Computed values

Within HSE, Ge at the Ga position (Ge_Ga) in CuCd₂GaS₄ [Cm, no. 8] (1-in-4 replacement) (remark: doubtful: a missing or small moment may come from starting with too little spin, or none) is found to have a theoretical highest occupied to lowest unoccupied eigenvalue gap of 0.000 eV, a net μ_spin per cell of 0.000 μ_B and a highest spin moment of any atom of 0.000 μ_B.

Within HSE, a neutral Ga vacancy (site 7 of 7) in Ga7P3AsSb3 [Cm] (42-atom cell) is found to have a theoretical highest occupied to lowest unoccupied eigenvalue gap of 0.000 eV.

Within optB86b-vdW, Au at the Sn position (Au_Sn) in Ca₂SnO₄ [Pbam, no. 55] (1-in-4 replacement) is found to have a theoretical highest occupied to lowest unoccupied eigenvalue gap of 0.140 eV.

Ag at the Ge position (Ag_Ge) (site 4 of 4) in Ge₄SSe₃ [P2₁, no. 4] (1-in-16 replacement) was studied in HSE, where its theoretical highest occupied to lowest unoccupied eigenvalue gap equals 0.000 eV.

A neutral Al vacancy in Nb2CuAl3 [R-3m] (24-atom cell) was studied in GGA-PBEsol, where its theoretical highest occupied to lowest unoccupied eigenvalue gap equals 0.000 eV.

Cl at the Se position (Cl_Se) in NaSe [P6₃/mmc, no. 194] (1-in-16 replacement) was studied in r²SCAN, where its theoretical highest occupied to lowest unoccupied eigenvalue gap equals 0.062 eV.

Within vdW-DF2, a neutral Y-site vacancy (V_Y) (site 1 of 3) in Y₈S₇ [I4/mmm, no. 139] (supercell size: 30 atoms) is found to have a theoretical highest occupied to lowest unoccupied eigenvalue gap of 0.000 eV.

TlCrOsO₆ [P312, no. 149] was studied in HSE (remark: doubtful: the moment doesn't fit the electron count, so bands are partly filled on this k-mesh), where its theoretical highest occupied to lowest unoccupied eigenvalue gap equals 0.000 eV and its highest spin moment of any atom equals 2.570 μ_B.

Te at the P position (Te_P) (site 2 of 3) in In₇P₃As₃Sb [Imm2, no. 44] (1-in-6 replacement) was studied in r²SCAN, where its theoretical highest occupied to lowest unoccupied eigenvalue gap equals 0.000 eV.

In₅Ga₃Se₄S₄ [P3m1, no. 156] was studied in rVV10, where its theoretical highest occupied to lowest unoccupied eigenvalue gap equals 0.130 eV.

Cu at the Sn position (Cu_Sn) in chalcopyrite CdSnAs₂ [I4̄2d, no. 122] (1-in-8 replacement) was studied in HSE, where its theoretical highest occupied to lowest unoccupied eigenvalue gap equals 0.000 eV.

Within r2SCAN+rVV10, a neutral O interstitial defect (Oᵢ) in InGaSTe [P6̄m2, no. 187] (supercell size: 32 atoms) is found to have a theoretical highest occupied to lowest unoccupied eigenvalue gap of 0.000 eV.

Sb at the Si position (Sb_Si) (site 1 of 3) in Ge₃Si [P3, no. 143] (x_Sb = 11.1%) was studied in optPBE-vdW, where its theoretical highest occupied to lowest unoccupied eigenvalue gap equals 0.000 eV.

Within WC, P substituting for O (site 2 of 3) in Ba2WO3F4 [Cc] (1 in 12) is found to have a theoretical highest occupied to lowest unoccupied eigenvalue gap of 0.443 eV.

A neutral P-site vacancy (V_P) (site 1 of 2) in RbNaMg₂P₂ [P4mm, no. 99] (supercell size: 24 atoms) was studied in DD-RSH-CAM, where its theoretical highest occupied to lowest unoccupied eigenvalue gap equals 0.000 eV.

S substituting for Se (site 1 of 3) in MgHg4Se5 [F222] (1 in 15) was studied in BEEF-vdW, where its theoretical highest occupied to lowest unoccupied eigenvalue gap equals 0.000 eV.

Pb substituting for Ti (site 2 of 2) in Th2S3-type Ti2O3 [Pnma] (1 in 16) was studied in TM, where its theoretical highest occupied to lowest unoccupied eigenvalue gap equals 0.000 eV.

As substituting for Si (site 2 of 4) in Sn2GeSi2 [P1] (1 in 12) was studied in DFT-LDA, where its theoretical highest occupied to lowest unoccupied eigenvalue gap equals 0.000 eV.

A neutral As-site vacancy (V_As) (site 2 of 2) in Ga₂AsSb [P1, no. 1] (supercell size: 32 atoms) was studied in GGA-PBEsol, where its theoretical highest occupied to lowest unoccupied eigenvalue gap equals 0.000 eV.

Bi at the Sb position (Bi_Sb) (site 3 of 3) in In₆P₂AsSb₃ [Pm, no. 6] (1-in-6 replacement) was studied in HSE, where its theoretical highest occupied to lowest unoccupied eigenvalue gap equals 0.077 eV.

Zn at the Ag position (Zn_Ag) in Ag₂CdSnS₂Se₂ [Fmm2, no. 42] (x_Zn = 12.5%) was studied in HSE, where its theoretical highest occupied to lowest unoccupied eigenvalue gap equals 0.000 eV.

Within vdW-DF-cx, SrMgSi [Pnma] is found to have a theoretical highest occupied to lowest unoccupied eigenvalue gap of 0.109 eV.

Within GGA-PBEsol, As at the S position (As_S) in CsAuS [Cmcm, no. 63] (1-in-8 replacement) is found to have a theoretical highest occupied to lowest unoccupied eigenvalue gap of 0.236 eV.

A neutral In-site vacancy (V_In) (site 1 of 4) in In₄NP₂As [Pm, no. 6] (supercell size: 32 atoms) was studied in BLYP+D3(BJ), where its theoretical highest occupied to lowest unoccupied eigenvalue gap equals 0.000 eV.